compound & method & remark & result \\
\hline
gas-phase reaction Nb(NtBu)(NEt2)3 → Nb(NtBu)H(NEt2)2 + EtN=CHMe & ωB97M-V//PBE0-D3(BJ) & not checked against measurements & reaction enthalpy ΔH$_{r}$ at T = 298 K 157.9 kJ/mol; reaction free energy at 298 K and 1 bar 99 kJ/mol; reaction free energy at 500 K and 1 bar 56 kJ/mol; reaction free energy at 700 K and 1 bar 13 kJ/mol \\
gas-phase reaction HCN → CN + H & ωB97M-V//PBE0-D3(BJ) & unsure, as CCSD(T) disagrees & reaction enthalpy Δ$_{r}$H at T = 298 K 552.4 kJ/mol \\